Simulation summary

Formula & Space group & System & Functional & Remark & Substitutional energy [eV] \\
\hline
NaBa4B3N6 & Im-3m & O substituting for N, 1 in 12 & DFT-HSE06 & doubtful: it includes the strain energy of another functional's geometry & -1.24 \\